Crystal & Space group & System & Theory & Calculated energy band gap [eV] & observed \\
\hline
La₃Co (001) & Pnma & film 9.7 angstroms in thickness & AM05 & 0.00 & bulk La3Co (D0_11, Pnma): band gap 0 eV (a metal, no gap) \\
Ti₂Nb₃N₅ (010) & C2/m & film 4.3 angstroms in thickness & HSE06 hybrid DFT & 0.00 & - \\
Ta₃Nb₂VC₆ (010) & C2/m & film 9.3 angstroms in thickness & HSE06 hybrid DFT & 0.00 & - \\
SrMgPd4Sn2 & R-3m & - & HSE06 hybrid DFT & 0.00 & - \\